Simulation summary

InAl2As3 (Pmn2_1, No. 31), (100) facet, 8.2 Å thin film | HSE06 | calculated minimum direct energy gap: 2.158 eV
Sc2GaTe (Cmcm), (110) surface, 8.0 Å film | MS0 | density of states within about 0.2 eV of the Fermi energy: 0.850 states/eV per atom
VIr3 (Pm-3m), Pd substituting for Ir, 1 in 24 | vdW-DF-cx | density of states within about 0.4 eV of the Fermi energy: 0.673 states/eV per atom
Ca2Ag3In2 (C2/m, No. 12) | PET-OMAD-S (machine-learned potential) | bulk modulus B: 53 GPa
La3Pt4Ge4 (Immm, No. 71), neutral La vacancy (V_La) (12-fold site), 33-atom simulation cell | r2SCAN | average outward displacement of the defect's nearest neighbors: 0.004 Å | largest host-atom relaxation distance: 0.044 Å
Mn3VCr3Ru (Pmmm, No. 47) | PBEsol (remark: doubtful) | average volume per atom: 11.7 Å^3/atom
LaMn3Ge2 (P63/mmc), (10-10) surface, 7.0 Å film | PBEsol (remark: doubtful) | net magnetic moment μ: 0.18 μ_B/atom
YInGeS4 (P2_1, No. 4), Br atom occupying a S lattice site (Br_S) (site 1 of 4), on 1 of 16 sublattice sites | BLYP | net spin magnetisation per cell: 1 Bohr magnetons | largest atomic spin magnetic moment: 0.289 Bohr magnetons